DFT results

r2SCAN+rVV10 gives Bi₂La₃Te (C2/c) (spin polarization neglected) a density of 7.51 g/cm³, a cohesive energy of 4.89 eV/atom and a states at Fermi level of 0.363 per eV per atom. DFT-r2SCAN gives Ru₂TaSc (Fm3̄m) a density of 11.22 g/cm³, an energy above competing phases of -58 meV/atom, a cohesive energy of 6.82 eV/atom and a states at Fermi level of 0.10 per eV per atom. DFT-r2SCAN gives MgPt3Ga3 (R3m) a density of 12.09 g/cm³, an energy above competing phases of 29 meV/atom, a cohesive energy of 4.60 eV/atom and a states at Fermi level of 0.19 per eV per atom. DFT-r2SCAN predicts that AgCu₄Zr (F4̄3m) has a density of 9.03 g/cm³, an energy above competing phases of -23 meV/atom, a cohesive energy of 4.18 eV/atom and a states at Fermi level of 0.61 per eV per atom. DFT-r2SCAN predicts that RuMgLaBaO₆ (I4̄) has a density of 6.53 g/cm³, an energy above competing phases of 14 meV/atom and a cohesive energy of 5.76 eV/atom. DFT-r2SCAN gives Ti₃GeO₈ (Cmmm) a density of 4.69 g/cm³, an energy above competing phases of 32 meV/atom and a cohesive energy of 6.29 eV/atom. DFT-r2SCAN predicts that SrPd (Cmcm) has a density of 5.94 g/cm³, an energy above competing phases of -13 meV/atom, a cohesive energy of 3.55 eV/atom and a states at Fermi level of 0.24 per eV per atom. DFT-r2SCAN gives YNi4Ge2 (P42/mnm) a density of 7.99 g/cm³, an energy above competing phases of 28 meV/atom, a cohesive energy of 4.87 eV/atom and a states at Fermi level of 0.82 per eV per atom. Experimentally, OsSbTe (P21/c) has a density of 10.96 g/cm³ (arsenopyrite type, 298 K, X-ray density). DFT-r2SCAN predicts that OsSbTe (P2₁/c) has a density of 10.82 g/cm³, an energy above competing phases of -2 meV/atom and a cohesive energy of 4.44 eV/atom. In the lab, NiSi (Pnma) shows a density of 5.97 g/cm³ (orthorhombic, calculated from X-ray lattice constants). DFT-PBEsol gives MnP-type nickel monosilicide (Pnma) a density of 6.11 g/cm³, an energy above competing phases of -41 meV/atom and a states at Fermi level of 0.25 per eV per atom. r2SCAN+U predicts that V₄O₇F₅ (P1) has a density of 3.40 g/cm³ and an energy above competing phases of 7 meV/atom. As measured, GeSb4Te7 (P-3m1) has a density of 6.503 g/cm³ (trigonal, calculated from lattice parameters). optB86b-vdW gives hexagonal GeSb4Te7 (P-3m1) a density of 6.38 g/cm³ and an energy above competing phases of 0 meV/atom. r2SCAN+rVV10 predicts that Th₃CsTe₆ (P3̄1m) has a density of 5.43 g/cm³, an energy above competing phases of 100 meV/atom, a cohesive energy of 4.81 eV/atom and a states at Fermi level of 0.69 per eV per atom. r2SCAN+rVV10 gives Sn₂Mo (P6₂22) a density of 8.96 g/cm³, an energy above competing phases of 13 meV/atom, a cohesive energy of 4.30 eV/atom and a states at Fermi level of 0.39 per eV per atom. r2SCAN+rVV10 gives Na2DyCl5 (Pnma) a density of 3.54 g/cm³ and an energy above competing phases of 0 meV/atom. DFT-r2SCAN predicts that Na2MnSiO4 (Pc) has a density of 3.08 g/cm³, an energy above competing phases of -5 meV/atom and a cohesive energy of 5.07 eV/atom. In experiments on Fe3Si (Fm-3m), the density is 7.181 g/cm³ (X-ray). DFT-r2SCAN predicts that Fe₃Si (triiron silicide) (Fm3̄m) has a density of 7.31 g/cm³, an energy above competing phases of 15 meV/atom, a cohesive energy of 4.87 eV/atom and a states at Fermi level of 0.69 per eV per atom. r2SCAN+rVV10 predicts that Ag₃Ba₄Li (Pmm2) has a density of 4.96 g/cm³, an energy above competing phases of 20 meV/atom, a cohesive energy of 2.67 eV/atom and a states at Fermi level of 0.81 per eV per atom. DFT-r2SCAN gives Ni₂Mo₃N (P4₁32) a density of 9.65 g/cm³, an energy above competing phases of -47 meV/atom, a cohesive energy of 5.44 eV/atom and a states at Fermi level of 0.39 per eV per atom. r2SCAN+rVV10 gives Zr₃Hf₂Ge₂Sb₂ (Cmcm) a density of 9.40 g/cm³, an energy above competing phases of 16 meV/atom, a cohesive energy of 5.85 eV/atom and a states at Fermi level of 0.41 per eV per atom. r2SCAN+rVV10 gives La₄Te₇ (P4̄2m) a density of 6.50 g/cm³ and an energy above competing phases of 14 meV/atom. DFT-r2SCAN predicts that Rh₃Ru₂FeTiMgB₂ (P2/m) has a density of 8.74 g/cm³, an energy above competing phases of 36 meV/atom, a cohesive energy of 5.77 eV/atom and a states at Fermi level of 0.35 per eV per atom. r2SCAN+rVV10 predicts that Zn₂Ba₃P₄ (C2/m) has a density of 4.82 g/cm³, an energy above competing phases of 8 meV/atom and a cohesive energy of 3.72 eV/atom. DFT-r2SCAN gives NaSmSe2 (R-3m) a density of 5.16 g/cm³ and an energy above competing phases of -127 meV/atom. DFT-r2SCAN gives Ni₂LaCa₃ (C2/m) a density of 3.58 g/cm³, an energy above competing phases of 25 meV/atom, a cohesive energy of 3.36 eV/atom and a states at Fermi level of 0.82 per eV per atom. DFT-r2SCAN gives Cd₂BaO₃ (Imm2) a density of 7.08 g/cm³, an energy above competing phases of 19 meV/atom and a cohesive energy of 3.87 eV/atom. r2SCAN+rVV10 gives CoTh₅Sb₃ (P6₃/mcm) a density of 10.61 g/cm³, an energy above competing phases of -9 meV/atom, a cohesive energy of 5.80 eV/atom and a states at Fermi level of 0.75 per eV per atom. r2SCAN+rVV10 gives GaIn₃P₄ (P4̄3m) a density of 4.65 g/cm³, an energy above competing phases of 18 meV/atom and a cohesive energy of 3.52 eV/atom. r2SCAN+rVV10 predicts that Cu₄Sc₃Si₄ (Immm) has a density of 5.12 g/cm³, an energy above competing phases of -35 meV/atom, a cohesive energy of 5.07 eV/atom and a states at Fermi level of 0.20 per eV per atom. Experimentally, Ca2BN2F (Pnma) has a density of 2.745 g/cm³ (orthorhombic, from X-ray cell). DFT-r2SCAN predicts that Ca₂BN₂F (Pnma) has a density of 2.76 g/cm³, an energy above competing phases of -20 meV/atom and a cohesive energy of 5.57 eV/atom. In the lab, Cu2S (P43212) shows a density of 5.93 g/cm³ (tetragonal, quenched high-pressure form, specific gravity). In the lab, Cu2S (phase not stated) shows a cohesive energy of 3.55 eV per atom (heats of formation). DFT-r2SCAN predicts that tetragonal chalcocite (copper(I) sulfide) has a density of 6.05 g/cm³, an energy above competing phases of 25 meV/atom and a cohesive energy of 3.78 eV/atom. DFT-r2SCAN gives CoCa₃N₃ (P6₃/m) a density of 3.33 g/cm³, an energy above competing phases of -15 meV/atom and a cohesive energy of 4.47 eV/atom.